Calculated properties

[r2SCAN+rVV10] K3 Np1 Sc2 Te6 (space group C2/m): formation energy = -1.46 eV per atom